First-principles data

the study of a defect (r2SCAN, against HSE06's band edges, with one trapped carrier's self-interaction removed) run on Mg15SnTe16 (space group I-43m), interstitial hydrogen finished: defect formation energy (DFE) with EF at the center of the band gap, under defect-favoring growth conditions = 1.00 eV
DFT-r2SCAN run on calcium scandate (space group Cmcm) finished: modulus of elasticity in shear = 90 GPa, Young's modulus = 228 GPa
a hydrogen-like model (on r2SCAN+rVV10's band mass) run on Y4As2Se3 (space group P-3m1), selenium-site chlorine (remark: a hydrogen-like estimate) finished: Cl donor ionization energy = 0.03 eV, distance of the deepest charge transition level from the closer band edge = 0.03 eV
DFT-r2SCAN run on AlZr6Nb6N15 (space group C2/m) finished: D_calc = 6.81 g/cm3, cohesive energy = 6.65 eV atom⁻¹, density of states at the Fermi level = 0.299 per eV per atom